quartz (silicon(IV) oxide) (P3221), Ge_Si–H_i, charge +1 / r2SCAN (remark: such values missed their lab check) / defect-induced change in the 1s binding energy of one oxygen atom 3.3 Å from the center of the defect (initial-state model, relative to the perfect crystal) 0.87 eV / initial-state O 1s BE shift vs. the perfect crystal (avg. of 2 atoms, 3.4 Å from defect center) 1.23 eV / defect-induced change in the 1s binding energy of one oxygen atom 3.7 Å from the center of the defect (initial-state model, relative to the perfect crystal) 0.82 eV